First-principles data

r2SCAN-D4/SMD//B3LYP-D4 with 12 explicit outer waters gives the aqueous equilibrium [Ce(H2O)8]³⁺ + C4H2O4²⁻ ⇌ [Ce(C4H2O4)(H2O)8]⁺ (ligand, in any protonation state: maleate) (remark: the same calculation in ωB97M-V/SMD missed its lab check; the method's mean absolute error on like measurements is 2.9 log units; Ce's f orbital was held fixed, which can move it by several kJ/mol) a common logarithm of the equilibrium binding constant at 25 °C of 4.4.

PBE0-D3(BJ)/SMD//B3LYP-D4 with no outer waters gives the complexation equilibrium [Ru(H2O)6]²⁺ + Br⁻ ⇌ [RuBr(H2O)5]⁺ + H2O in water (remark: the same calculation in ωB97M-V/SMD missed its lab check; the method's mean absolute error on like measurements is 10.0 log units) a common logarithm of the equilibrium binding constant at 25 °C of 9.5.

LC-ωPBE-D3(BJ)/SMD//B3LYP-D4 with no outer waters gives the aqueous equilibrium [Ce(H2O)9]⁴⁺ + Br⁻ ⇌ [CeBr(H2O)8]³⁺ + H2O (remark: the same calculation in ωB97M-V/SMD missed its lab check; the method's mean absolute error on like measurements is 10.4 log units) a common logarithm of the equilibrium binding constant at 25 °C of 7.4.

r2SCAN-D4/SMD//B3LYP-D4 with no outer waters predicts that the formation of [Cu(C6H5N3)2(H2O)]⁺ from [Cu(C6H5N3)(H2O)2]⁺ and C6H5N3 in aqueous solution with release of H2O (ligand, in any protonation state: benzotriazole) (remark: the same calculation in ωB97M-V/SMD missed its lab check; the method's mean absolute error on like measurements is 10.1 log units) has a common logarithm of the equilibrium binding constant at 25 °C of 3.2.

r2SCAN-D4/SMD//B3LYP-D4 with 12 explicit outer waters gives the aqueous equilibrium [Zn(H2O)6]²⁺ + C5H10NO2S⁻ ⇌ [Zn(C5H10NO2S)(H2O)3]⁺ + 3 H2O (ligand, in any protonation state: L-methioninate) (remark: the same calculation in ωB97M-V/SMD missed its lab check; the method's mean absolute error on like measurements is 2.9 log units) a common logarithm of the equilibrium binding constant at 25 °C of 7.0.

r2SCAN-D4/SMD//B3LYP-D4 with no outer waters predicts that the aqueous equilibrium [Ni(C2H3O2)2(H2O)3] + C2H3O2⁻ ⇌ [Ni(C2H3O2)3(H2O)3]⁻ (ligand, in any protonation state: acetate) (remark: the same calculation in ωB97M-V/SMD missed its lab check; the method's mean absolute error on like measurements is 10.1 log units) has a common logarithm of the equilibrium binding constant at 25 °C of 5.1.

ωB97M-V/C-PCM//B3LYP-D4 with no outer waters gives the aqueous equilibrium [Ce(C2O4)(H2O)6]²⁺ + C2O4²⁻ ⇌ [Ce(C2O4)2(H2O)5] + H2O (ligand, in any protonation state: oxalate) (remark: the same calculation in ωB97M-V/SMD missed its lab check) a common logarithm of the equilibrium binding constant at 25 °C of 34.7.

ωB97M-V/SMD//B3LYP-D4 with no outer waters gives the formation of [Ru(C3H4N2)2(H2O)4]²⁺ from [Ru(C3H4N2)(H2O)5]²⁺ and C3H4N2 in aqueous solution with release of H2O (ligand, in any protonation state: imidazole) (remark: this method missed its lab check; the method's mean absolute error on like measurements is 9.3 log units) a common logarithm of the equilibrium binding constant at 25 °C of 9.0 and a standard Gibbs free energy of reaction at 25 °C of -51.6 kJ/mol.

r2SCAN-D4/SMD//B3LYP-D4 with no outer waters gives [Mo(H2O)6]³⁺(aq) + C2H6O7P2²⁻(aq) ⇌ [Mo(C2H6O7P2)(H2O)4]⁺(aq) + 2 H2O (ligand, in any protonation state: 1-hydroxyethane-1,1-diphosphonate) (remark: the same calculation in ωB97M-V/SMD missed its lab check; the method's mean absolute error on like measurements is 10.1 log units) a common logarithm of the equilibrium binding constant at 25 °C of 23.6.

ωB97M-V/C-PCM//B3LYP-D4 with no outer waters gives [VO(H2O)5]²⁺(aq) + C2H4O7P2⁴⁻(aq) ⇌ [VO(C2H5O7P2)(OH)(H2O)2]²⁻(aq) + 2 H2O (ligand, in any protonation state: 1-hydroxyethane-1,1-diphosphonate) (remark: the same calculation in ωB97M-V/SMD missed its lab check) a common logarithm of the equilibrium binding constant at 25 °C of 64.3.

PBE0-D3(BJ)/SMD//B3LYP-D4 with no outer waters predicts that the aqueous complexation reaction [Ir(H2O)6]³⁺ + C2H2N3⁻ = [Ir(C2H3N3)(OH)(H2O)4]²⁺ + H2O (ligand, in any protonation state: 1,2,4-triazole) (remark: the same calculation in ωB97M-V/SMD missed its lab check; the method's mean absolute error on like measurements is 10.0 log units) has a common logarithm of the equilibrium binding constant at 25 °C of 30.2.

ωB97M-V/SMD//B3LYP-D4 with 12 explicit outer waters gives the aqueous equilibrium [Fe(C2H3O2)2(H2O)4]⁺ + C2H3O2⁻ ⇌ [Fe(C2H3O2)3(H2O)3] + H2O (ligand, in any protonation state: acetate) (remark: this method missed its lab check; the method's mean absolute error on like measurements is 2.5 log units) a common logarithm of the equilibrium binding constant at 25 °C of 3.1 and a standard Gibbs free energy of reaction at 25 °C of -17.6 kJ/mol.

LC-ωPBE-D3(BJ)/SMD//B3LYP-D4 with no outer waters predicts that the aqueous-phase ligand exchange [Fe(CN)(H2O)5]²⁺ + CN⁻ → [Fe(CN)2(H2O)4]⁺ + H2O (ligand, in any protonation state: cyanide) (remark: the same calculation in ωB97M-V/SMD missed its lab check; the method's mean absolute error on like measurements is 10.4 log units) has a common logarithm of the equilibrium binding constant at 25 °C of 16.2.

ωB97M-V/C-PCM//B3LYP-D4 with no outer waters predicts that the aqueous equilibrium [Zn(H2O)6]²⁺ + C5H7NO4²⁻ ⇌ [Zn(C5H7NO4)(H2O)3] + 3 H2O (ligand, in any protonation state: L-glutamate) (remark: the same calculation in ωB97M-V/SMD missed its lab check) has a common logarithm of the equilibrium binding constant at 25 °C of 22.0.

LC-ωPBE-D3(BJ)/SMD//B3LYP-D4 with no outer waters predicts that the aqueous equilibrium [Zn(NH2OH)2(H2O)4]²⁺ + NH2OH ⇌ [Zn(NH2OH)3(H2O)3]²⁺ + H2O (ligand, in any protonation state: hydroxylamine) (remark: the same calculation in ωB97M-V/SMD missed its lab check; the method's mean absolute error on like measurements is 10.4 log units; a structure keeps a stray imaginary mode) has a common logarithm of the equilibrium binding constant at 25 °C of 2.2.

ωB97M-V/SMD//B3LYP-D4 with 12 explicit outer waters predicts that the formation of [ZnI2(H2O)2] from [ZnI(H2O)5]⁺ and I⁻ in aqueous solution with release of 3 H2O (remark: this method missed its lab check; the method's mean absolute error on like measurements is 2.5 log units) has a common logarithm of the equilibrium binding constant at 25 °C of -1.2 and a standard Gibbs free energy of reaction at 25 °C of 6.8 kJ/mol.

ωB97M-V/SMD//B3LYP-D4 with 12 explicit outer waters gives the aqueous equilibrium [Cd(C2H7NO)(H2O)4]²⁺ + C2H7NO ⇌ [Cd(C2H7NO)2(H2O)2]²⁺ + 2 H2O (ligand, in any protonation state: ethanolamine) (remark: this method missed its lab check; the method's mean absolute error on like measurements is 2.5 log units) a common logarithm of the equilibrium binding constant at 25 °C of 3.1 and a standard Gibbs free energy of reaction at 25 °C of -17.8 kJ/mol.

PBE0-D3(BJ)/SMD//B3LYP-D4 with 12 explicit outer waters predicts that [Ag(C2H8N2)(H2O)2]⁺(aq) + C2H8N2(aq) ⇌ [Ag(C2H8N2)2]⁺(aq) + 2 H2O (ligand, in any protonation state: ethylenediamine) (remark: the same calculation in ωB97M-V/SMD missed its lab check; the method's mean absolute error on like measurements is 3.3 log units; a structure keeps a stray imaginary mode) has a common logarithm of the equilibrium binding constant at 25 °C of 5.3.

ωB97M-V/SMD//B3LYP-D4 with 12 explicit outer waters plus a DLPNO-CCSD(T) correction found without them predicts that [Ag(C3H4N2)(H2O)2]⁺(aq) + C3H4N2(aq) ⇌ [Ag(C3H4N2)2]⁺(aq) + 2 H2O (ligand, in any protonation state: imidazole) (remark: the same calculation in ωB97M-V/SMD missed its lab check; the method's mean absolute error on like measurements is 2.3 log units) has a common logarithm of the equilibrium binding constant at 25 °C of 7.8.

r2SCAN-D4/SMD//B3LYP-D4 with no outer waters gives the reaction [Mn(H2O)6]³⁺ + C2H4O7P2⁴⁻ = [Mn(C2H5O7P2)(OH)(H2O)3]⁻ + 2 H2O in water (ligand, in any protonation state: 1-hydroxyethane-1,1-diphosphonate) (remark: the same calculation in ωB97M-V/SMD missed its lab check; the method's mean absolute error on like measurements is 10.1 log units) a common logarithm of the equilibrium binding constant at 25 °C of 62.3.

PBE0-D3(BJ)/SMD//B3LYP-D4 with no outer waters gives aqueous ligand substitution ([Au(C3H4N2)(OH)] + C3H3N2⁻ = [Au(C3H3N2)2]⁻ + H2O) (ligand, in any protonation state: pyrazole) (remark: the same calculation in ωB97M-V/SMD missed its lab check; the method's mean absolute error on like measurements is 10.0 log units) a common logarithm of the equilibrium binding constant at 25 °C of 13.5.

LC-ωPBE-D3(BJ)/SMD//B3LYP-D4 with no outer waters predicts that the displacement of H2O from [Bi(C2H8N2)(H2O)5]³⁺ by C2H8N2 to form [Bi(C2H8N2)2(H2O)4]³⁺ in aqueous solution (ligand, in any protonation state: ethylenediamine) (remark: the same calculation in ωB97M-V/SMD missed its lab check; the method's mean absolute error on like measurements is 10.4 log units) has a common logarithm of the equilibrium binding constant at 25 °C of 11.4.

ωB97M-V/C-PCM//B3LYP-D4 with no outer waters predicts that ligand substitution in water ([Ce(C3H2O4)(H2O)8]⁺ + C3H2O4²⁻ ⇄ [Ce(C3H2O4)2(H2O)4]⁻ + 4 H2O) (ligand, in any protonation state: malonate) (remark: the same calculation in ωB97M-V/SMD missed its lab check) has a common logarithm of the equilibrium binding constant at 25 °C of 18.5.

ωB97M-V/SMD//B3LYP-D4 with 12 explicit outer waters predicts that the aqueous equilibrium [Co(H2O)6]²⁺ + C4H5NO4²⁻ ⇌ [Co(C4H5NO4)(H2O)3] + 3 H2O (ligand, in any protonation state: L-aspartate) (remark: this method missed its lab check; the method's mean absolute error on like measurements is 2.5 log units) has a common logarithm of the equilibrium binding constant at 25 °C of 13.4 and a standard Gibbs free energy of reaction at 25 °C of -76.7 kJ/mol.